DFT results

[DFT-r2SCAN] Al₂AsP (R3m): E_form = -0.68 eV per atom
[PET-OMat-S (machine-learned potential)] VSnS4 (Cmmm) (remark: without LO-TO splitting): maximum zone-center phonon frequency (no LO-TO splitting) = 356 cm^-1
[PBE+SOC] zirconium disilicide (ZrSi₂) (I4/mmm): softest optical mode frequency at q = 0 (negative if unstable) = 165.7 cm^-1
[DFT (LDA)] Ti2VCN2 (C2/m), -1% biaxial strain in the (100) plane: theoretical E_gap = 0.00 eV